Calculated properties

ωB97X-D3(BJ) gives gaseous Ni(CO)3(SMe2)⁻ (doublet, in loosely held pieces, anion of: tricarbonyl(dimethyl sulfide)nickel) a smallest Ni–C separation of 1.772 Å and a Ni–S distance of 4.812 Å.

ωB97X-D3(BJ) predicts that gaseous Ni(CO)2(thf)⁻ (doublet, in loosely held pieces, anion of: dicarbonyl(tetrahydrofuran)nickel) has a smallest Ni–C separation of 1.764 Å.